We ran transition-state theory with Eckart tunneling on PW6B95-D3(BJ)//ωB97X-D3(BJ) on the gas-phase protolysis HfI4 + PH3 → Hf(PH2)I3 + HI (remark: the same calculation in ωB97M-V missed its lab check on rates) and found that its log10 of the rate constant in cm³ molecule⁻¹ s⁻¹ (100 °C, high-pressure limit) is -31.4, its log10 of the rate constant in cm³ molecule⁻¹ s⁻¹ (200 °C, high-pressure limit) is -27.4, its log10 of the rate constant in cm³ molecule⁻¹ s⁻¹ (300 °C, high-pressure limit) is -24.7 and its log10 of the rate constant in cm³ molecule⁻¹ s⁻¹ (400 °C, high-pressure limit) is -22.8. We ran r2SCAN+rVV10 on the etch step (*Ge)2GeF2 + HF(g) + HF(g) → (*Ge)GeF3 + *GeH + HF(g) (HF breaking the Ge-Ge back bond, with a second HF as the proton's relay; once the site has reacted with 1 HF) on (111)-oriented germanium in which every top surface atom carries one H atom (A_cell = 1.25 nm²) and found that its length of the new Ge-F bond in the product is 1.74 Å and its length of the new Ge-H bond in the product is 1.52 Å. We ran harmonic transition-state theory on RPBE//rev-vdW-DF2 on the reaction RhO(MeCp)* → Rh(MeCp)* + O* on Rh(100) (remark: a bond is so stretched that an adsorbate may be little more than its pieces) and found that its log10 of the forward rate constant in s⁻¹ (200 °C) is 7.8, its log10 of the forward rate constant in s⁻¹ (300 °C) is 8.6 and its log10 of the forward rate constant in s⁻¹ (400 °C) is 9.1. When an O atom (bonded to 2 In and 1 Ga; 3.51 Å from the defect) at interstitial H (charge -1; as a hydroxyl; nearest metals Ga at 2.3 Å, Ga at 2.8 Å, Ga at 2.8 Å, Ga at 2.8 Å and Ga at 3.2 Å) in amorphous In-Ga-O with In:Ga = 1:5 is calculated with DFT-r2SCAN (remark: not checked against measurements; a learned potential made the glass; the structure isn't a minimum in HSE06; metals trap two of the electrons, and in HSE06 such forms are almost never as stable as charge +1; without the cell's charged background, about 0.2 eV higher per unit of positive charge; with the core hole its sign may differ), the initial-state O 1s binding-energy shift (relative to its element's mean in the defect-free film) is -0.42 eV and the initial-state O 1s binding-energy shift (relative to the same atom without the defect) is -0.01 eV. We ran HSE06 ΔSCF on r2SCAN+rVV10 geometries on a surface Zn atom (bonded to 3 O, and to Cl of the adsorbate; level with the adsorbate-free surface's top heavy atom; one of 2 alike) beside intact adsorbed HfCl4 on clean wurtzite ZnO(10-10) (surface coverage 0.75 nm⁻²) (remark: its lab check passed, but had no case like this) and found that its core-level Zn 2p3/2 binding-energy shift (relative to the substrate's own line) is 0.36 eV. When a pair made of a substitutional Al dopant and a substitutional Be dopant (Al_{C}–Be_{C}) in cubic diamond (carbon) (charge 0, spin 1/2, about Cs symmetry, nucleus: C with 3 C at 1.51 to 1.58 Å, 1 Be at 1.64 Å and 1 Al at 2.17 Å, 4.11 Å from the atom with the most spin) is calculated with PBEsol on HSE06 geometries, the isotropic ¹³C hyperfine coupling a is 7.99 MHz, the axial ¹³C hyperfine coupling b (A∥ = a + 2b) is 4.82 MHz and the net spin on the atom (in its Voronoi cell) is 0.036 electrons. When magnesium substituting for gallium near the interface of amorphous HfO2 on amorphous InGaZnO4 (distance from interface 1 into the amorphous InGaZnO4: 3.1 Å) is calculated with DFT-HSE06 (remark: one site in one model; shallow levels aren't counted; includes a wider rearrangement of the stack), the stable charge with the Fermi level at the VBM of amorphous InGaZnO4 is 1 e and the stable charge with the Fermi level at the CBM of amorphous InGaZnO4 is -1 e. When C on O's site next to a vacancy of O in α-quartz SiO2 (P3221) (net spin 1 μB at charge +1 and 2 μB at charge 0) is calculated with DFT-r2SCAN (remark: the spin is unsure; this method missed its lab check), the transition level above valence band (+1/0) is 2.78 eV and the transition level below conduction band (+1/0) is 3.83 eV. When a Zn atom (bonded to 4 O; 3.41 Å from the defect) at an O vacancy (charge 0; the missing O was bonded to 2 Ga and 1 Zn; nearest metals Ga at 1.4 Å, Ga at 1.6 Å, Zn at 2.3 Å, Ga at 2.8 Å and Ga at 3.2 Å) in amorphous Ga-Zn-O with Ga:Zn = 5:1 is calculated with LAK on r2SCAN geometries (remark: such values missed their lab check; a learned potential made the glass), the quadrupole coupling C_Q of ⁶⁷Zn is 45.7 MHz. When BAs (F-43m) with Cd replacing 1.56% of the B atoms (5.7×10²⁰ cm⁻³) (periodically doped with neutral impurities, r2SCAN cell parameters from before doping, excluding SOC) is calculated with DFT-r2SCAN (remark: not checked against measurements; its carriers are neither clearly free nor bound; the valence band edge is ill-defined), the calculated mean energy of the impurity band in the gap (above the valence band edge) is 0.07 eV, the calculated bottom of the impurity band in the gap (above the valence band edge) is -0.08 eV, the calculated top of the impurity band in the gap (above the valence band edge) is 0.28 eV, the filling of the impurity band in the gap is 64 %, the share on Cd of the impurity band in the gap is 11 % and the share on Cd's neighbors of the impurity band in the gap is 23 %. When a pair made of Al at the Zr position and Ta at the Zr position (Al_{Zr}–Ta_{Zr}) in monoclinic zirconium dioxide (charge +1, spin 1/2, about C1 symmetry, nucleus: Zr with 7 O at 2.04 to 2.36 Å, 2.36 Å from the atom with the most spin) is calculated with DD-PBE0 on HSE06 geometries (remark: a lower, rearranged state exists; the isotropic part is numerically unsure by about 3 MHz; the isotropic part lacks core polarization), the isotropic ⁹¹Zr hyperfine coupling a is 7.99 MHz. When CH adsorbate on the Si-terminated (011) surface of IrSi (axis setting b < a < c) precovered with 7.6 Si atoms per nm² (slab cell with a surface area of 1.57 nm²) is calculated with r2SCAN+rVV10//rev-vdW-DF2 (remark: the same calculation in rev-vdW-DF2 missed its lab check on clean surfaces), the formation energy (against CH4(g) and H2(g)) is -0.26 eV and the change in adsorption energy from the clean surface (positive if weaker) is -2.18 eV. We ran harmonic transition-state theory on rev-vdW-DF2 on the splitting of surface-bound Si3H8 into adsorbed SiH3SiH2SiH2 and one hydrogen adatom on the silicon-terminated (111) face of NiSi2 precovered with 8.7 chlorine atoms per square nanometer (slab cell with a surface area of 1.15 nm²) (remark: this method missed its lab check on clean surfaces' barriers; the surface itself rearranges; the layer rearranges into a higher form than its reference, and a lower one may exist) and found that its log10 of the forward rate constant in s⁻¹ (200 °C) is -4.4, its log10 of the forward rate constant in s⁻¹ (300 °C) is -1.6, its log10 of the forward rate constant in s⁻¹ (400 °C) is 0.4, its log10 of the backward rate constant in s⁻¹ (300 °C, per site at unit coverages) is 6.8 and its log10 of the reaction probability per collision from the gas (300 °C, if the layer doesn't block it) is -14.9. When a Ta atom (in Cl4Ta; bonded to 4 Cl, and to N of the surface) of the adsorbed product of the step TaCl5 → TaCl4* + Cl* on clean TiN(100) surface (surface coverage 0.86 nm⁻²) is calculated with r2SCAN+rVV10 (remark: the product may have lower forms), the shortest bond length Ta-Cl is 2.38 Å, the longest bond length Ta-Cl is 2.41 Å, the bond length Ta-N (to the surface) is 1.98 Å and the height above the adsorbate-free surface's top heavy atom is 2.0 Å. We ran DFT-HSE06 on an Si2=N• dangling bond near the Si2N2O/Si(001) interface (4.7 Å into the amorphous Si2N2O from interface 2, total charge 0, reaction: N• + H2 → N-H + H) (remark: one path at one site in one model; the released atom ends up bonded, not free; not checked against measurements) and found that its energy of the final state relative to the neutral dangling bond alone and H2 in the gas is -0.38 eV. We ran HSE06 ΔSCF on r2SCAN+rVV10 geometries on a Cl atom (bonded to Nb; Cl-Nb 2.31 Å) of intact adsorbed NbCl5 on amorphous HfO2 with 6.7 OH per nm² (coverage 0.84 per nm²) (remark: its lab check passed, but had no case like this; one small patch, and a learned potential made the glass; a bond of the surface opens) and found that its core-level Cl 2p3/2 binding energy (from the vacuum level of the adsorbate-free surface, calibrated to one measured line) is 203.68 eV.